DFT results

monoclinic ZnGa₅Al₄ (C2/m, monoclinic) / r2SCAN meta-GGA / volume-normalised absorption cross-section of a small spherical particle in water over 400–700 nm 4.3 μm²/μm³ / volume-normalised absorption cross-section of a small spherical particle in water over 700–1350 nm 1.6 μm²/μm³
orthorhombic Sr₇Ge₃N₂ (Cmmm, orthorhombic) / r2SCAN meta-GGA / electric field gradient (EFG) V_zz at nitrogen nuclei 0.67 ×10²¹ V/m² / EFG asymmetry parameter η at the N site 0.54 / N quadrupolar coupling constant C_Q (absolute value) 0.331 MHz / highest ν_NQR(N) 0.293 MHz
tetragonal Hf₂Ru₃Sn (P4/mmm, tetragonal) / r2SCAN meta-GGA / minimum Hf–Ru interatomic distance 2.78 Å / minimum Ru–Sn interatomic distance 2.78 Å
tetragonal Tl₂CaCdCl₆ (P4mm, tetragonal) / r²SCAN+rVV10 shifted to the HSE06 gap / refractive index in the long-wavelength limit 1.85 / high-frequency dielectric constant 3.41 / refractive index n (λ = 589 nm) 1.89 / birefringence in the long-wavelength limit 0.007 / refractive-index anisotropy at 589 nm 0.008 / constringence 31